DFT results

* Cd3SSeTe (Cm), Cm atomic arrangement with 57% mixed pairs: DFT-PBEsol energy relative to the Cm order with 71% unlike pairs 1.700 meV/atom
* InGaAlN3 (indium gallium aluminum nitride) (Cc): DFT-r2SCAN (remark: doubtful: it includes the strain energy of another functional's geometry) energy relative to the Cm order with 71% unlike pairs -0.882 meV/atom